DFT results

| crystal | symmetry | case | theory | remark | result |
|---|---|---|---|---|---|
| ScMgRbF6 | F-43m | - | HSE06 hybrid DFT | - | calculated Eg (direct) 9.23 eV |
| Mn4Al11 | P-1 | - | r2SCAN meta-GGA | - | maximum local magnetic moment 2.62 Bohr magnetons; net magnetization 0.12 T; abs((N_↑ − N_↓)/(N_↑ + N_↓)) at EF 10 % |
| Cs2WO4 | Pnma | - | r2SCAN meta-GGA | - | density 5.19 g/cm3; energy relative to competing phases -139 meV atom⁻¹; crystal binding energy relative to isolated atoms 5.33 eV atom⁻¹ |
| ZnCdBaF6 | Cmc2_1 | ion: Mn2+ | r2SCAN+U, scaled to measurement | - | Mn²⁺ emission energy (r2SCAN+U) 2.00 eV |
| Li3BN2 | P42/mnm | ion: Li, by: vacancy, directions: 3 | r2SCAN+rVV10 (on a learned potential's structures, which DFT didn't relax again where its forces were small, with any size correction from that potential's own relaxations) | - | activation barrier for lithium vacancy migration in three dimensions 0.44 eV |
| Ca2RuH6 | Fm-3m | - | r2SCAN meta-GGA | - | magnetic moment 0.00 Bohr magnetons per atom |
| TbNaCl4 | P-1 | - | r2SCAN+rVV10 | 4f levels left out | calculated energy gap 4.96 eV |
| Cs2SeBr6 | Fm-3m | - | r2SCAN+rVV10 | - | density 4.49 g/cm3; energy relative to competing phases -103 meV atom⁻¹; crystal binding energy relative to isolated atoms 2.57 eV atom⁻¹ |